First-principles data

With r²SCAN0, we obtain for Sn at the Tl position (SnTl) in PdTl₂F₆ in No. 225 (1-in-8 replacement) (remark: doubtful) a calculated maximum gap around the Fermi energy of 3.681 eV.
Calculations on Zr5Ti2N7 in R-3m with SevenNet-0 (machine-learned potential) yield a Hill shear modulus of 105.3 GPa, a Young's modulus (Voigt–Reuss–Hill average) of 278.4 GPa, an elastic stiffness coefficient c11 of 397.4 GPa, an elastic stiffness coefficient c12 of 183.8 GPa, an elastic stiffness coefficient c13 of 210.0 GPa and an elastic stiffness coefficient c33 of 342.0 GPa.
With PBEsol, we obtain for Pt₄AgPdGe₂ in No. 8 a density of states within about 0.4 eV of the Fermi energy of 0.364 states/eV per atom and a mixing enthalpy with respect to C2/m Pt₂PdGe and C2/m Pt₂AgGe of 4.184 meV atom⁻¹.
Calculations on Sc₃TiNiPd₃ in No. 15 with PBEsol yield a formation energy from the elements of -0.68 eV per atom.
Calculations on a (101) thin film of BaMgAu (ca. 12 Å thick, in the ordered crystal's own setting, outermost Au sites occupied by Cu) with PBEsol yield a WF of 3.33 eV.
Calculations on the (100) surface of Ga2AsSb in Pmn21 (8.3 Å film) with HSE06 yield an electron affinity (EA) of 3.74 eV.
With SevenNet-0 (machine-learned potential), we obtain for a neutral vacancy on the Ir sublattice (VIr) (13-fold site) in Ti₂Ir₆B in No. 123 (pure-element reservoirs, 36-atom supercell) an E_form of 1.48 eV.
With PBEsol, we obtain for Hf₄InGaN₂ in No. 187 a formation energy from the elements of -1.18 eV per atom.